We ran LAK on r²SCAN geometries on an O atom (bonded to 1 In, 1 Ga and 1 Zn; 3.51 Å from the defect) at interstitial H (charge -1; as H on metal; nearest metals Zn at 1.6 Å, Zn at 1.8 Å, Ga at 3.0 Å, Zn at 3.4 Å and Zn at 3.4 Å) in melt-quenched amorphous InGaZnO4 (quench rate 3 K/ps) (remark: such values missed their lab check; a learned potential made the glass; usually not the lowest form at this charge; includes a lasting rearrangement of the glass) and found that its ¹⁷O QCC (C_Q) is 3.31 MHz.